Crystal  Space group  System  Functional  Remark  Highest optical phonon frequency at Γ [cm^-1]
In2La3  I4/mmm, tetragonal  -  HSEsol  without LO-TO splitting  110
ZrNbAs  I4/mmm  on the lattice of ZrNbSb  HSE  without LO-TO splitting  228
Sr2Sb2O2S3  C2/m, monoclinic  -  BEEF-vdW  without LO-TO splitting  613
BeZnGe2As4  I-4  -  HSE  without LO-TO splitting  516